Within r²SCAN ΔSCF, a Zn atom (neighbours O at 1.87, 1.89, 2.09 and 2.12 Å; nearest metal In at 2.93 Å; 2.89 Å from the defect) at interstitial H (charge +1; as a hydroxyl; nearest metals In at 2.8 Å, Zn at 2.9 Å, In at 3.0 Å, Zn at 3.0 Å and In at 3.1 Å) in low-density a-InGaZnO4 model with ρ = 5.24 g·cm⁻³ (remark: not checked against measurements; a learned potential made the glass; includes a lasting rearrangement of the glass; without the cell's charged background, about 0.2 eV higher per unit of positive charge) is found to have a Zn 2p XPS binding energy shift vs. the mean over Zn atoms in the defect-free film of 0.14 eV. A Zn atom (neighbours O at 1.89, 1.91, 1.94 and 2.01 Å; nearest metal Ga at 2.86 Å; 3.48 Å from the defect) at an O vacancy (charge +2; the missing O was bonded to 1 In and 3 Zn; nearest metals Zn at 1.8 Å, Zn at 2.7 Å, In at 3.1 Å, Zn at 3.5 Å and Ga at 3.6 Å) in amorphous oxide with a metal composition of In:Ga:Zn = 2:1:2 was studied in r²SCAN ΔSCF (remark: not checked against measurements; a learned potential made the glass; includes a lasting rearrangement of the glass; without the cell's charged background, about 0.2 eV higher per unit of positive charge), where its Zn 2p XPS binding energy shift vs. the mean over Zn atoms in the defect-free film equals -0.94 eV.